First-principles data

At the GGA-PBEsol level, a neutral Si vacancy defect (site 1 of 6) in ordered Ge₀.₄Si₀.₆ (Imm2, No. 44) (calculated in a cell of 30 atoms) shows an average nearest-neighbor outward relaxation at the defect site of -0.265 Å and a greatest distance moved by any host atom of 0.339 Å.
According to r²SCAN, a neutral Os vacancy defect in filled skutterudite LaOs₄As₁₂ (calculated in a cell of 34 atoms) has an average nearest-neighbor outward relaxation at the defect site of -0.013 Å and a greatest distance moved by any host atom of 0.032 Å.